Calculated properties

When the etch step (*Ge)GeBr3 + HCl(g) → *GeH + GeBr3Cl(g) (HCl breaking the last Ge-Ge back bond) on Ge(111) with a single hydrogen atom chemisorbed on each first-layer germanium atom (1.25 nm² cell) is calculated with r2SCAN+rVV10, the Ge-Cl distance at the transition state (a bond that the reaction forms) is 2.69 Å, the Ge-H distance at the transition state (a bond that the reaction forms) is 1.92 Å, the scissile Cl–H bond length in the transition structure is 1.84 Å, the TS bond distance of the Ge–Ge bond cleaved in the reaction is 3.04 Å and the lower bound on the wavenumber of the unstable (imaginary) mode at the TS is 905 cm-1.